Calculated properties

Crystal  System  Theory  Remark  Elastic constant C44 [GPa]  Elastic constant C55 [GPa]  Elastic constant C66 [GPa]
polar orthorhombic (Pca21) HfO2 with Mn on 3.12% of the cation sites and compensating vacancies on 1.56% of the O sites  stress-free, one quasi-random Hf31MnO63 cell, single domain, axis 1 the long one and 3 along the polarization as counted from fluorite  r2SCAN+rVV10  not checked against measurements  91  91  130
Ce-doped polar orthorhombic ZrO2 (Pca2₁) with Ce on 9.38% of cation sites  stress-free, one quasi-random Zr29Ce3O64 cell, single domain, axis 1 the long one and 3 along the polarization as counted from fluorite  PBEsol  not checked against measurements  77  76  109
Al/Ta co-substituted Pca2₁ Hf0.5Zr0.5O2 (Al on 12.5% of cation sites, Ta on 12.5% of cation sites)  stress-free, one quasi-random Hf12Zr12Al4Ta4O64 cell, single domain, axis 1 the long one and 3 along the polarization as counted from fluorite  LDA  not checked against measurements  68  71  110
Ga/Ta co-substituted Pca2₁ Hf0.5Zr0.5O2 (Ga on 12.5% of cation sites, Ta on 12.5% of cation sites)  stress-free, one quasi-random Hf12Zr12Ga4Ta4O64 cell, single domain, axis 1 the long one and 3 along the polarization as counted from fluorite  r²SCAN  not checked against measurements; the polar phase is strongly distorted  69  30  76
Ca-doped polar orthorhombic Hf0.5Zr0.5O2 (Pca2₁) with Ca on 3.12% of cation sites and charge-compensating vacancies on 1.56% of O sites  (001) film at +3% biaxial strain, one quasi-random Zr16Hf15CaO63 cell, single domain, axis 1 the long one and 3 along the polarization as counted from fluorite  PBEsol  not checked against measurements  72  42  79
aluminum- and gadolinium-doped Pca2_1 ZrO2 with the two dopants on 6.25% and 6.25% of the cation sites respectively and 3.12% of the O sites vacant for charge compensation  stress-free, one quasi-random Zr28Al2Gd2O62 cell, single domain, axis 1 the long one and 3 along the polarization as counted from fluorite  r2SCAN+rVV10  not checked against measurements; a more distorted form of the stress-free polar phase is lower  72  53  97
Lu-doped polar orthorhombic HfO2 (Pca2₁) with Lu on 18.8% of cation sites and charge-compensating vacancies on 4.69% of O sites  stress-free, one quasi-random Hf26Lu6O61 cell, single domain, axis 1 the long one and 3 along the polarization as counted from fluorite  PBEsol  not checked against measurements; the polar phase is strongly distorted; a more distorted form of the stress-free polar phase is lower  59  55  82
Nd-doped polar orthorhombic Hf0.5Zr0.5O2 (Pca2₁) with Nd on 12.5% of cation sites and charge-compensating vacancies on 3.12% of O sites  stress-free, one quasi-random Hf14Zr14Nd4O62 cell, single domain, axis 1 the long one and 3 along the polarization as counted from fluorite  PBEsol  not checked against measurements  69  55  91
yttrium- and cerium-doped Pca2_1 ZrO2 with the two dopants on 12.5% and 6.25% of the cation sites respectively and 3.12% of the O sites vacant for charge compensation  stress-free, one quasi-random Zr26Y4Ce2O62 cell, single domain, axis 1 the long one and 3 along the polarization as counted from fluorite  PBEsol  not checked against measurements; the polar phase is strongly distorted  57  60  77
polar orthorhombic (Pca21) ZrO2 with Ti on 12.5% of the cation sites  (111) film at +2% biaxial strain, one quasi-random Zr28Ti4O64 cell, single domain, axis 1 the long one and 3 along the polarization as counted from fluorite  r²SCAN  not checked against measurements; the polar phase is strongly distorted  70  8  69
polar orthorhombic (Pca21) Hf0.5Zr0.5O2 with La on 6.25% of the cation sites, Ga on 6.25% of the cation sites and compensating vacancies on 3.12% of the O sites  stress-free, one quasi-random Hf14Zr14La2Ga2O62 cell, single domain, axis 1 the long one and 3 along the polarization as counted from fluorite  r²SCAN  not checked against measurements  79  68  97
Ce-doped Pca21 HfO2, 12.5% of cation sites, with (010)-layered dopants occupying adjacent cation planes in sequence  stress-free, Hf28Ce4O64 cell, single domain, axis 1 the long one and 3 along the polarization as counted from fluorite  PBEsol  not checked against measurements  82  82  115
polar orthorhombic (Pca21) Hf0.5Zr0.5O2 with Y on 6.25% of the cation sites, Ti on 3.12% of the cation sites and compensating vacancies on 1.56% of the O sites  stress-free, one quasi-random Zr15Hf14Y2TiO63 cell, single domain, axis 1 the long one and 3 along the polarization as counted from fluorite  HSE06  not checked against measurements  83  65  113
Cd-doped polar orthorhombic ZrO2 (Pca2₁) with Cd on 6.25% of cation sites and charge-compensating vacancies on 3.12% of O sites  stress-free, one quasi-random Zr30Cd2O62 cell, single domain, axis 1 the long one and 3 along the polarization as counted from fluorite  HSE06  not checked against measurements  78  69  101
Ge-doped polar orthorhombic ZrO2 (Pca2₁) with Ge on 6.25% of cation sites  (111) film at +2% biaxial strain, one quasi-random Zr30Ge2O64 cell, single domain, axis 1 the long one and 3 along the polarization as counted from fluorite  r²SCAN  not checked against measurements; the polar phase is strongly distorted  69  2  64
aluminum- and silicon-doped Pca2_1 ZrO2 with the two dopants on 6.25% and 3.12% of the cation sites respectively and 1.56% of the O sites vacant for charge compensation  stress-free, one quasi-random Zr29Al2SiO63 cell, single domain, axis 1 the long one and 3 along the polarization as counted from fluorite  HSE06  not checked against measurements; the polar phase is strongly distorted  74  32  67
Sc-doped polar orthorhombic HfO2 (Pca2₁) with Sc on 6.25% of cation sites and charge-compensating vacancies on 1.56% of O sites  (111) film at -1% biaxial strain, one quasi-random Hf30Sc2O63 cell, single domain, axis 1 the long one and 3 along the polarization as counted from fluorite  LDA  not checked against measurements  91  98  136
polar orthorhombic (Pca21) Hf0.5Zr0.5O2 with V on 12.5% of the cation sites and N on 6.25% of the anion sites  stress-free, one quasi-random Hf14Zr14V4O60N4 cell, single domain, axis 1 the long one and 3 along the polarization as counted from fluorite  HSE06  not checked against measurements; the polar phase is strongly distorted  77  30  82
gadolinium- and titanium-doped Pca2_1 Hf0.5Zr0.5O2 with the two dopants on 12.5% and 6.25% of the cation sites respectively and 3.12% of the O sites vacant for charge compensation  stress-free, one quasi-random Hf13Zr13Gd4Ti2O62 cell, single domain, axis 1 the long one and 3 along the polarization as counted from fluorite  r²SCAN  not checked against measurements; the polar phase is strongly distorted  73  64  84
Ti-doped polar orthorhombic HfO2 (Pca2₁) with Ti on 6.25% of cation sites  (001) film at -3% biaxial strain, one quasi-random Hf30Ti2O64 cell, single domain, axis 1 the long one and 3 along the polarization as counted from fluorite  r²SCAN  not checked against measurements  100  110  164
Gd-doped polar orthorhombic HfO2 (Pca2₁) with Gd on 12.5% of cation sites and charge-compensating vacancies on 3.12% of O sites  (001) film at 0% biaxial strain, one quasi-random Hf28Gd4O62 cell, single domain, axis 1 the long one and 3 along the polarization as counted from fluorite  r²SCAN  not checked against measurements  80  64  104
polar orthorhombic (Pca21) HfO2 with Y on 6.25% of the cation sites and compensating vacancies on 1.56% of the O sites  (111) film at -2% biaxial strain, one quasi-random Hf30Y2O63 cell, single domain, axis 1 the long one and 3 along the polarization as counted from fluorite  r²SCAN  not checked against measurements  92  89  129
Sn-doped polar orthorhombic ZrO2 (Pca2₁) with Sn on 3.12% of cation sites  stress-free, one quasi-random Zr31SnO64 cell, single domain, axis 1 the long one and 3 along the polarization as counted from fluorite  HSE06  not checked against measurements  89  77  119
Ga-doped polar orthorhombic ZrO2 (Pca2₁) with Ga on 6.25% of cation sites and charge-compensating vacancies on 1.56% of O sites  (001) film at +2% biaxial strain, one quasi-random Zr30Ga2O63 cell, single domain, axis 1 the long one and 3 along the polarization as counted from fluorite  PBEsol  not checked against measurements  65  39  73
Si-doped polar orthorhombic HfO2 (Pca2₁) with Si on 6.25% of cation sites  (111) film at +1% biaxial strain, one quasi-random Hf30Si2O64 cell, single domain, axis 1 the long one and 3 along the polarization as counted from fluorite  r2SCAN+rVV10  not checked against measurements  86  27  95
polar orthorhombic ZrO2 with both Si substitution (6.25% of cation sites) and uncompensated O-site vacancies (1.56% of O sites)  stress-free, one quasi-random Zr30Si2O63 cell, single domain, axis 1 the long one and 3 along the polarization as counted from fluorite  r2SCAN+rVV10  not checked against measurements  80  55  94
polar orthorhombic (Pca21) ZrO2 with Ce on 12.5% of the cation sites, with the dopants filling adjacent cation planes in turn, normal to the polar phase's b axis  stress-free, Zr28Ce4O64 cell, single domain, axis 1 the long one and 3 along the polarization as counted from fluorite  HSE06  not checked against measurements  80  70  104
Pb-doped polar orthorhombic HfO2 (Pca2₁) with Pb on 9.38% of cation sites and charge-compensating vacancies on 4.69% of O sites  stress-free, one quasi-random Hf29Pb3O61 cell, single domain, axis 1 the long one and 3 along the polarization as counted from fluorite  r²SCAN  not checked against measurements  80  67  92
lanthanum- and scandium-doped Pca2_1 HfO2 with the two dopants on 6.25% and 6.25% of the cation sites respectively and 3.12% of the O sites vacant for charge compensation  stress-free, one quasi-random Hf28La2Sc2O62 cell, single domain, axis 1 the long one and 3 along the polarization as counted from fluorite  r²SCAN  not checked against measurements  85  72  107
Ce-doped polar orthorhombic HfO2 (Pca2₁) with Ce on 6.25% of cation sites  (001) film at -1% biaxial strain, one quasi-random Hf30Ce2O64 cell, single domain, axis 1 the long one and 3 along the polarization as counted from fluorite  PBEsol  not checked against measurements  90  92  134
Sc-doped polar orthorhombic ZrO2 (Pca2₁) with Sc on 6.25% of cation sites and charge-compensating vacancies on 1.56% of O sites  (001) film at -2% biaxial strain, one quasi-random Zr30Sc2O63 cell, single domain, axis 1 the long one and 3 along the polarization as counted from fluorite  r²SCAN  not checked against measurements  82  88  128
Yb-doped polar orthorhombic ZrO2 (Pca2₁) with Yb on 12.5% of cation sites and charge-compensating vacancies on 3.12% of O sites  stress-free, one quasi-random Zr28Yb4O62 cell, single domain, axis 1 the long one and 3 along the polarization as counted from fluorite  r²SCAN  not checked against measurements  52  58  91